DFT results

NiPd6In (Fm-3m), double counting: fixed, bands: r2scan, kelvin: 600 | r2SCAN+DMFT at 600 K with a fixed double counting | magnetic-ion character at the poorer band edge in DMFT, set to 0 if gapless or if a wide band determines the gap 0.00 %
B2 TiFe, double counting: fixed, bands: r2scan, kelvin: 600 | r2SCAN+DMFT at 600 K with a fixed double counting | magnetic-ion character at the poorer band edge in DMFT, set to 0 if gapless or if a wide band determines the gap 0.00 %
CoPdZn2 (I4/mmm), double counting: fixed, bands: r2scan, kelvin: 600 | r2SCAN+DMFT at 600 K with a fixed double counting | magnetic-ion character at the poorer band edge in DMFT, set to 0 if gapless or if a wide band determines the gap 0.00 %
CuFe3O6 (Ia-3), double counting: following, kelvin: 600 | PBEsol+DMFT at 600 K | magnetic-ion character at the poorer band edge in DMFT, set to 0 if gapless or if a wide band determines the gap 0.00 %
Co2Pt (P-3m1), double counting: fixed, kelvin: 600 | PBEsol+DMFT at 600 K with a fixed double counting | magnetic-ion character at the poorer band edge in DMFT, set to 0 if gapless or if a wide band determines the gap 0.00 %
Mo12Fe12C5 (F-43m), double counting: fixed, bands: r2scan, kelvin: 600 | r2SCAN+DMFT at 600 K with a fixed double counting | magnetic-ion character at the poorer band edge in DMFT, set to 0 if gapless or if a wide band determines the gap 0.00 %
LiSr4CuNi2N4 (Cmmm), double counting: fixed, bands: pbesol, kelvin: 600 | PBEsol+DMFT at 600 K with no U on the anions and a fixed double counting | magnetic-ion character at the poorer band edge in DMFT, set to 0 if gapless or if a wide band determines the gap 0.00 %
Hf3VPd4Sn4 (P-43m), double counting: fixed, bands: r2scan, kelvin: 600 | r2SCAN+DMFT at 600 K with a fixed double counting | magnetic-ion character at the poorer band edge in DMFT, set to 0 if gapless or if a wide band determines the gap 0.00 %